- In2O3 (Ia-3) with La on 1.56% of the In sites (4.8×10²⁰ cm⁻³), periodic array of neutral dopants, site beside 6 O, at the undoped r2SCAN lattice, site symmetry 2, no spin-orbit coupling: LAK on r2SCAN geometries (remark: not checked against measurements; another form is close in energy, and other methods may prefer it) impurity potential seen by electrons 0.99 eV from E_C at a crystal momentum transfer of 0.54 Å⁻¹ (rms matrix element × V_cell) 50 eV Å³